First-principles data

When a surface Ti atom (bonded to H and 5 N; level with the adsorbate-free surface's top heavy atom) beside the adsorbed product of the step NH3 → NH2* + H* (NH3 dissociates at a bond to H) on bare TiN(100) (coverage 0.86 per nm²) is calculated with r2SCAN on r2SCAN+rVV10 geometries (remark: the program warned about the relaxation's electronic state; the product may have lower forms), the Bader charge of Ti (ground state) is 1.88 e and the Bader charge of Ti (with the core hole, counting its charge) is 1.50 e.
We ran r2SCAN on r2SCAN+rVV10 geometries on a Ti atom (bonded to 4 F, and to 2 O of the surface) of intact adsorbed TiF4 on OH-terminated m-HfO2(-111) (terminal OH: 2.3 nm⁻², bridging OH: 2.3 nm⁻²) (coverage 0.76 × 10¹⁴ cm⁻²) (remark: less sure, as electrons probably drifted into a level that the hole pulls down) and found that its Bader charge of Ti (with the core hole, counting its charge) is 2.22 e and its adsorbate's gain of Bader electrons with the core hole (which overstates the charge transfer) is 0.70.
When a surface Ti atom (bonded to H and 9 Ti, and to N and C of the adsorbate; 0.1 Å above the adsorbate-free surface's top heavy atom) beside reacted SiMe2(NMe2)2 (split into C4H10NSi (on Ti), 2 × H (on Ti) and C2H6N (on Ti)) on clean Ti(0001) (coverage 0.84 × 10¹⁴ cm⁻²) is calculated with r2SCAN on r2SCAN+rVV10 geometries (remark: other products may be lower), the Bader charge of Ti (ground state) is 0.41 e and the Bader charge of Ti (with the core hole, counting its charge) is -0.34 e.
We ran DFT-r2SCAN on La on Sr's site next to a vacancy of O in tetragonal SrTiO3 (space group I4/mcm) (charge +3, on the O site with 2 Ti at 1.96 Å and 4 Sr at 2.67 to 2.85 Å, atom: Ti with 5 O at 1.78 to 1.95 Å, 2.1 Å from the defect) and found that its Bader charge of Ti (ground state) is 2.21 e and its change in the Bader charge of Ti (from the perfect crystal) is -0.08 e.
When a Ti atom (in Cl3Ti; bonded to 3 Cl, and to 2 N of the surface) of the adsorbed product of the step N-H* + TiCl4 → N-TiCl3* + HCl on AlN(10-10), with one NH2 on each top Al and one H on each top N (coverage 1.08 per nm²) is calculated with r2SCAN on r2SCAN+rVV10 geometries (remark: the product may have lower forms), the Bader charge of Ti (ground state) is 1.96 e, the Bader charge of Ti (with the core hole, counting its charge) is 1.74 e and the adsorbate's gain of Bader electrons with the core hole (which overstates the charge transfer) is 0.66.
When titanium on a boron site at a coherent twin boundary (CTB) on (111) in BP (space group F-43m, #216) (ortho-twin, in the +1 charge state) is calculated with r2SCAN (VASP), the Bader charge of Ti (on the site nearest the fault plane) is 1.4 e, the shortest Ti-P distance (on the site nearest the fault plane) is 2.228 Å, the displacement of Ti off its site (on the site nearest the fault plane) is 0.88 Å, the Bader charge of Ti (far from the fault) is 1.4 e, the shortest Ti-P distance (far from the fault) is 2.234 Å and the displacement of Ti off its site (far from the fault) is 0.84 Å.
We ran r2SCAN on r2SCAN+rVV10 geometries on a Ti atom (in C6H18N3Ti; bonded to 3 N, and to O of the surface) of the adsorbed product of the step O-H* + Ti(NMe2)4 → O-Ti(NMe2)3* + HNMe2 on hydroxylated bixbyite In2O3(111) substrate with 3.4 × 10¹⁴ bridging OH groups/cm² (coverage 0.56 × 10¹⁴ cm⁻²) (remark: the product may have lower forms) and found that its Bader charge of Ti (ground state) is 2.07 e, its Bader charge of Ti (with the core hole, counting its charge) is 1.81 e and its adsorbate's gain of Bader electrons with the core hole (which overstates the charge transfer) is 0.47.